Calculated properties

Formula; Case; Functional; Remark; Result
amorphous Si3N4, surface groups: 4.3 NH2/nm² + 4.3 NH/nm²; "reaction [C4H11N]* + MoO2Cl2 → [C4H11N]·MoO2Cl2 at a full inhibitor layer of butylamine (bound by BuNH2 → C4H11N*; 1.7 per nm²), in-plane cell area 1.16 nm²"; r²SCAN+rVV10; "an unconfirmed saddle; one patch of a glass that a learned potential made; the slab has a lower form"; "Bader net atomic charge of the reacting Si at the saddle point 3.18 e; Bader net atomic charge of the reacting N at the saddle point -1.24 e; Bader net atomic charge of the reacting Mo at the saddle point 2.50 e"
non-crystalline SiO2 with 4.1 surface OH groups per square nanometer; "reaction [C11H19O2]* + HfCp(NMe2)3 → NMe2* + [C11H19O2]Hf(C5H5)(NMe2)2* (HfCp(NMe2)3 = (cyclopentadienyl)tris(dimethylamido)hafnium) at a full inhibitor layer of 2,2,6,6-tetramethyl-3,5-heptanedione (enol) (bound by Hthd + OH* → C11H19O2* + H2O; 1.4 per nm²), less one molecule per cell,, in-plane cell area 1.45 nm²"; r²SCAN+rVV10; "an unconfirmed saddle; one patch of a glass that a learned potential made; the slab has a lower form"; "Bader net atomic charge of the reacting Si at the saddle point 3.30 e; Bader net atomic charge of the reacting O at the saddle point -1.31 e; Bader net atomic charge of the reacting Hf at the saddle point 2.40 e; Bader net atomic charge of the reacting N at the saddle point -1.39 e"